Simulation summary

At the r2SCAN meta-GGA level, Ra2ScReO6 (#225) shows a unscreened plasma energy of free electrons of 1.70 eV, a lowest plasmon of 0.88 eV, a width of clear window above plasmon of 0.22 eV, a sunlight absorbed by an opaque piece of 76 %, a daylight through a 10 nm film of 96 % and a mean interband ε2 from 800 to 2500 nm of 3.3.
According to r2SCAN meta-GGA, Y4RhSe2S (#10) has a unscreened plasma energy of free electrons of 2.90 eV, a least unscreened plasma energy over polarisations of 2.54 eV, a lowest plasmon of 12.06 eV, a sunlight absorbed by an opaque piece of 58 %, a daylight through a 10 nm film of 48 % and a width of hyperbolic range of 0.00 eV.
According to r2SCAN meta-GGA, Cu3FeS4 (#215) has a unscreened plasma energy of free electrons of 1.57 eV, a lowest plasmon of 19.28 eV, a sunlight absorbed by an opaque piece of 68 %, a daylight through a 10 nm film of 57 % and a mean interband ε2 from 800 to 2500 nm of 7.0.
At the r2SCAN meta-GGA level, ScTiAg (#63) shows a unscreened plasma energy of free electrons of 3.05 eV, a least unscreened plasma energy over polarisations of 2.07 eV, a lowest plasmon of 12.14 eV, a plasmonic quality −ε1/ε2 at 633 nm of 0.15, a sunlight absorbed by an opaque piece of 40 % and a daylight through a 10 nm film of 24 %.